Computed values

| crystal | space group | theory | remark | result |
|---|---|---|---|---|
| MgNb2O4 | Pbcm | r2SCAN meta-GGA | has imaginary modes | ε∞ 8.02; phonon contribution to the static permittivity 5.04; refractive index n 2.83; optical anisotropy Δn 1.311; electronic zero-frequency reflectivity R(0) 0.229; electronic polarisability 13.3 Å³ per formula unit |
| C₂₄H₂₀BRb | I4̄2m, #121 | r2SCAN and r2SCAN+rVV10 | - | ε∞ 2.73; phonon contribution to the static permittivity 0.22; refractive index n 1.65; optical anisotropy Δn 0.017; electronic zero-frequency reflectivity R(0) 0.060; electronic polarisability 42.2 Å³ per formula unit |
| BaCu₂SnTe₄ | I222, #23 | HSE06 hybrid DFT | - | ε∞ 8.22; refractive index n 2.87; optical anisotropy Δn 0.368; electronic zero-frequency reflectivity R(0) 0.233; electronic polarisability 43.8 Å³ per formula unit |
| BaN₂Si | Cmce, #64 | HSE06 hybrid DFT | - | ε∞ 4.67; refractive index n 2.16; optical anisotropy Δn 0.061; electronic zero-frequency reflectivity R(0) 0.135; electronic polarisability 8.01 Å³ per formula unit |